First-principles data

crystal; symmetry; method; result
MgZrTi2N; P4/mmm; r2SCAN meta-GGA; "imaginary dielectric function ε2 (interband only) at 0.5 eV 36; imaginary dielectric function ε2 (interband only) at 0.75 eV 29; imaginary dielectric function ε2 (interband only) at 1 eV 31; imaginary dielectric function ε2 (interband only) at 1.25 eV 25; imaginary dielectric function ε2 (interband only) at 1.5 eV 23; imaginary dielectric function ε2 (interband only) at 2 eV 18"
Sr2PtAuP2; P-6m2; r2SCAN meta-GGA; "imaginary dielectric function ε2 (interband only) at 3 eV 6.0; imaginary dielectric function ε2 (interband only) at 5 eV 6.9"
Ta4NiRh; I422; r2SCAN meta-GGA; "imaginary dielectric function ε2 (interband only) at 0.5 eV 91; imaginary dielectric function ε2 (interband only) at 0.75 eV 60; imaginary dielectric function ε2 (interband only) at 1 eV 56; imaginary dielectric function ε2 (interband only) at 1.25 eV 45; imaginary dielectric function ε2 (interband only) at 1.5 eV 37; imaginary dielectric function ε2 (interband only) at 2 eV 29"
Sc2Pd2Ag; P4/mbm; r2SCAN meta-GGA; "imaginary dielectric function ε2 (interband only) at 3 eV 11; imaginary dielectric function ε2 (interband only) at 5 eV 8.2"
BaYSi4; Pbam; r2SCAN meta-GGA; "imaginary dielectric function ε2 (interband only) at 3 eV 9.6; imaginary dielectric function ε2 (interband only) at 5 eV 7.4"
Ca3Ga9Al2; Immm; r2SCAN meta-GGA; "imaginary dielectric function ε2 (interband only) at 3 eV 19; imaginary dielectric function ε2 (interband only) at 5 eV 5.2"
Nb4V2Mo3; P-3m1; r2SCAN meta-GGA; "imaginary dielectric function ε2 (interband only) at 3 eV 21; imaginary dielectric function ε2 (interband only) at 5 eV 18"
SrPd2Si2; I4/mmm; r2SCAN meta-GGA; "imaginary dielectric function ε2 (interband only) at 3 eV 6.4; imaginary dielectric function ε2 (interband only) at 5 eV 5.8"
V8Os; I4/mmm; r2SCAN meta-GGA; "imaginary dielectric function ε2 (interband only) at 0.5 eV 63; imaginary dielectric function ε2 (interband only) at 0.75 eV 27; imaginary dielectric function ε2 (interband only) at 1 eV 22; imaginary dielectric function ε2 (interband only) at 1.25 eV 22; imaginary dielectric function ε2 (interband only) at 1.5 eV 23; imaginary dielectric function ε2 (interband only) at 2 eV 27"
FeAu; P4/mmm; r2SCAN meta-GGA; "imaginary dielectric function ε2 (interband only) at 0.5 eV 39; imaginary dielectric function ε2 (interband only) at 0.75 eV 25; imaginary dielectric function ε2 (interband only) at 1 eV 20; imaginary dielectric function ε2 (interband only) at 1.25 eV 17; imaginary dielectric function ε2 (interband only) at 1.5 eV 16; imaginary dielectric function ε2 (interband only) at 2 eV 9.4"
Sr3Fe2GeO9; P-3m1; r²SCAN+U; "imaginary dielectric function ε2 (interband only) at 3 eV 7.0; imaginary dielectric function ε2 (interband only) at 5 eV 0.77"
ScPdZn2; Cmcm; r2SCAN meta-GGA; "imaginary dielectric function ε2 (interband only) at 0.5 eV 75; imaginary dielectric function ε2 (interband only) at 0.75 eV 50; imaginary dielectric function ε2 (interband only) at 1 eV 40; imaginary dielectric function ε2 (interband only) at 1.25 eV 28; imaginary dielectric function ε2 (interband only) at 1.5 eV 20; imaginary dielectric function ε2 (interband only) at 2 eV 17"
CuZnSn; F-43m; r2SCAN meta-GGA; "imaginary dielectric function ε2 (interband only) at 3 eV 12; imaginary dielectric function ε2 (interband only) at 5 eV 4.9"
HfTaNi6; P-6m2; r2SCAN meta-GGA; "imaginary dielectric function ε2 (interband only) at 0.5 eV 17; imaginary dielectric function ε2 (interband only) at 0.75 eV 24; imaginary dielectric function ε2 (interband only) at 1 eV 20; imaginary dielectric function ε2 (interband only) at 1.25 eV 38; imaginary dielectric function ε2 (interband only) at 1.5 eV 42; imaginary dielectric function ε2 (interband only) at 2 eV 32"
BaPd5Ge2; Immm; r2SCAN meta-GGA; "imaginary dielectric function ε2 (interband only) at 3 eV 9.7; imaginary dielectric function ε2 (interband only) at 5 eV 4.7"
Eu2UF8; I4/mmm; r²SCAN+U; "imaginary dielectric function ε2 (interband only) at 3 eV 0.09; imaginary dielectric function ε2 (interband only) at 5 eV 0.44"
Ag2CuInSe4; I-42m; r2SCAN meta-GGA; "imaginary dielectric function ε2 (interband only) at 0.5 eV 31; imaginary dielectric function ε2 (interband only) at 0.75 eV 24; imaginary dielectric function ε2 (interband only) at 1 eV 15; imaginary dielectric function ε2 (interband only) at 1.25 eV 12; imaginary dielectric function ε2 (interband only) at 1.5 eV 6.0; imaginary dielectric function ε2 (interband only) at 2 eV 3.8"
Nb8Al; Fmmm; r2SCAN meta-GGA; "imaginary dielectric function ε2 (interband only) at 0.5 eV 188; imaginary dielectric function ε2 (interband only) at 0.75 eV 114; imaginary dielectric function ε2 (interband only) at 1 eV 75; imaginary dielectric function ε2 (interband only) at 1.25 eV 51; imaginary dielectric function ε2 (interband only) at 1.5 eV 34; imaginary dielectric function ε2 (interband only) at 2 eV 21"
Rh2NbGe; I4/mmm; r2SCAN meta-GGA; "imaginary dielectric function ε2 (interband only) at 3 eV 23; imaginary dielectric function ε2 (interband only) at 5 eV 12"
Y6AuSe5; C2/m; r2SCAN meta-GGA; "imaginary dielectric function ε2 (interband only) at 0.5 eV 31; imaginary dielectric function ε2 (interband only) at 0.75 eV 33; imaginary dielectric function ε2 (interband only) at 1 eV 27; imaginary dielectric function ε2 (interband only) at 1.25 eV 22; imaginary dielectric function ε2 (interband only) at 1.5 eV 16; imaginary dielectric function ε2 (interband only) at 2 eV 8.7"
Ti4GaAsN2; P-6m2; r2SCAN meta-GGA; "imaginary dielectric function ε2 (interband only) at 3 eV 13; imaginary dielectric function ε2 (interband only) at 5 eV 10"
SrMgPd2Ga; I-4m2; r2SCAN meta-GGA; "imaginary dielectric function ε2 (interband only) at 0.5 eV 48; imaginary dielectric function ε2 (interband only) at 0.75 eV 41; imaginary dielectric function ε2 (interband only) at 1 eV 33; imaginary dielectric function ε2 (interband only) at 1.25 eV 31; imaginary dielectric function ε2 (interband only) at 1.5 eV 22; imaginary dielectric function ε2 (interband only) at 2 eV 8.6"
Mg3Pd3Ga; R-3m; r2SCAN meta-GGA; "imaginary dielectric function ε2 (interband only) at 0.5 eV 64; imaginary dielectric function ε2 (interband only) at 0.75 eV 57; imaginary dielectric function ε2 (interband only) at 1 eV 46; imaginary dielectric function ε2 (interband only) at 1.25 eV 25; imaginary dielectric function ε2 (interband only) at 1.5 eV 15; imaginary dielectric function ε2 (interband only) at 2 eV 6.6"
YRh2Si2; P4/nmm; r2SCAN meta-GGA; "imaginary dielectric function ε2 (interband only) at 3 eV 9.0; imaginary dielectric function ε2 (interband only) at 5 eV 7.4"